At the LAK on r²SCAN geometries level, GaP (F-43m) with Se on 6.25% of the P sites (1.5×10²¹ cm⁻³) (periodic array of neutral dopants, at the undoped r2SCAN lattice, no spin-orbit coupling) (remark: not checked against measurements) shows an rms electron–defect scattering matrix element of the dopant multiplied by supercell volume Ω, for q = 1.15 Å⁻¹ at 0.03 eV from the conduction band edge of 82 eV Å³.
According to r2SCAN, GaSb (F-43m) with Sc on 3.12% of the Ga sites (5.5×10²⁰ cm⁻³) (periodic array of neutral dopants, at the undoped r2SCAN+rVV10 lattice, no spin-orbit coupling) (remark: not checked against measurements) has an rms electron–defect scattering matrix element of the dopant multiplied by supercell volume Ω, for q = 0.89 Å⁻¹ at 0.14 eV from the conduction band edge of 68 eV Å³.
According to TASK on r²SCAN geometries, BAs (F-43m) with Sn on 1.56% of the B sites (5.7×10²⁰ cm⁻³) (periodic array of neutral dopants, at the undoped r2SCAN lattice, no spin-orbit coupling) (remark: not checked against measurements) has an rms electron–defect scattering matrix element of the dopant multiplied by supercell volume Ω, for q = 0.66 Å⁻¹ at 0.01 eV from the conduction band edge of 4 eV Å³.
At the HSE06 on r²SCAN geometries level, Br-substituted cubic ZnS (F-43m) ([Br] = 8.0×10²⁰ cm⁻³, 3.12% of S sites) (without spin-orbit coupling, periodic arrangement of neutral dopant atoms, undoped bulk r2SCAN cell dimensions) (remark: not checked against measurements) shows an rms electron–defect scattering matrix element of the dopant multiplied by supercell volume Ω, for q = 0.58 Å⁻¹ at 1.17 eV from the conduction band edge of 33 eV Å³.
According to HSE06 on r²SCAN geometries, α-Ga2O3 (R-3c) doped with F on 4.17% of the O sites (2.6×10²¹ cm⁻³) (without spin-orbit coupling, periodic arrangement of neutral dopant atoms, undoped bulk r2SCAN cell dimensions) (remark: not checked against measurements) has an rms electron–defect scattering matrix element of the dopant multiplied by supercell volume Ω, for q = 0.86 Å⁻¹ at 1.91 eV from the conduction band edge of 19 eV Å³.
According to TASK on r²SCAN geometries, the P6₃mc phase of AlN with 1.39% of its aluminum atoms replaced by silicon (6.7×10²⁰ cm⁻³) (periodic array of neutral dopants, undoped r2SCAN lattice, site symmetry m, no SOC) (remark: not checked against measurements; another form is close in energy, and other methods may prefer it) has an rms electron–defect scattering matrix element of the dopant multiplied by supercell volume Ω, for q = 0.42 Å⁻¹ at 0.50 eV from the conduction band edge of 50 eV Å³.
According to TASK on r²SCAN geometries, wurtzite CdS (P63mc) with In on 1.39% of the Cd sites (2.8×10²⁰ cm⁻³) (periodic array of neutral dopants, at the undoped r2SCAN+rVV10 lattice, no spin-orbit coupling) (remark: not checked against measurements) has an rms electron–defect scattering matrix element of the dopant multiplied by supercell volume Ω, for q = 0.31 Å⁻¹ at 0.46 eV from the conduction band edge of 320 eV Å³.
At the r2SCAN level, BAs (F-43m) with Ge replacing 1.56% of the B atoms (5.7×10²⁰ cm⁻³) (without spin-orbit coupling, periodic arrangement of neutral dopant atoms, undoped bulk r2SCAN cell dimensions) (remark: not checked against measurements) shows an rms electron–defect scattering matrix element of the dopant multiplied by supercell volume Ω, for q = 0.66 Å⁻¹ at 0.01 eV from the conduction band edge of 10 eV Å³.
According to r2SCAN, InSb (F-43m) with Tl replacing 3.12% of the In atoms (4.5×10²⁰ cm⁻³) (without spin-orbit coupling, r2SCAN+rVV10 cell size and shape kept as before doping, periodically spaced neutral dopants) (remark: not checked against measurements) has an rms electron–defect scattering matrix element of the dopant multiplied by supercell volume Ω, for q = 0.83 Å⁻¹ at 0.74 eV from the conduction band edge of 67 eV Å³.
According to TASK on r²SCAN geometries, β-Ga2O3:Ta (C2/m) with [Ta] = 1.6×10²¹ cm⁻³ (4.17% of the Ga sites) (neutral dopant in a periodic supercell, site coordinated by 6 O, undoped r2SCAN lattice parameters, Cs site symmetry, without SOC) (remark: not checked against measurements; dopant states pin the Fermi level, so the carrier count is an estimate) has an rms electron–defect scattering matrix element of the dopant multiplied by supercell volume Ω, for q = 0.67 Å⁻¹ at 1.21 eV from the conduction band edge of 26 eV Å³.
At the r2SCAN level, the P6₃mc phase of ZnO with 2.08% of its zinc atoms replaced by germanium (8.8×10²⁰ cm⁻³) (neutral impurities periodically arranged on sites of 3m symmetry, undoped crystal's r2SCAN cell dimensions, no spin-orbit interaction) (remark: not checked against measurements) shows an rms electron–defect scattering matrix element of the dopant multiplied by supercell volume Ω, for q = 0.60 Å⁻¹ at 1.05 eV from the conduction band edge of 100 eV Å³.
At the LAK on r²SCAN geometries level, hexagonal InN (P63mc) with S substituting for 6.25% of the N atoms (2.0×10²¹ cm⁻³) (without spin-orbit coupling, periodic arrangement of neutral dopant atoms, undoped bulk r2SCAN cell dimensions) (remark: not checked against measurements) shows an rms electron–defect scattering matrix element of the dopant multiplied by supercell volume Ω, for q = 0.55 Å⁻¹ at 1.44 eV from the conduction band edge of 34 eV Å³.